With MACE-MPA-0 (machine-learned potential), we obtain for CoNi4Al3Si2 in Amm2 an E_form of -0.55 eV per atom.